DFT results

With r2SCAN+rVV10, we obtain for a surface N atom (bonded to 5 Ti, and to Zr of the adsorbate; 0.1 Å above the adsorbate-free surface's top heavy atom) beside intact adsorbed Zr(NMe2)4 on clean TiN(100) surface (coverage 0.86 per nm²) a N-Ti bond length (min) of 2.15 Å, a maximum N–Ti bond length of 2.20 Å and a substrate–adsorbate bond distance d(N–Zr) of 2.34 Å.